DFT results

[RPBE at r2SCAN's lattice] HfO2 [Pca21], Zr on Hf's site next to interstitial H, charge +1, C1 symmetry: length of the defect's H-O bond = 0.980 Å, H...O separation between the hydrogen of the defect and the closest acceptor it points towards = 1.953 Å
[RPBE at r2SCAN's lattice] alpha-OSn [P4/nmm, no. 129], H_i–K_Sn, 0 charge state, slightly distorted from Cs to C1 symmetry (remark: the structure may be metastable in r2SCAN): length of the defect's H-O bond = 0.988 Å